{"formula": "MoTaC₂", "sg": "P2", "xc": "OFR2", "electronic DOS in a window of about ±0.4 eV centered on the Fermi energy [states/eV per atom]": 0.596}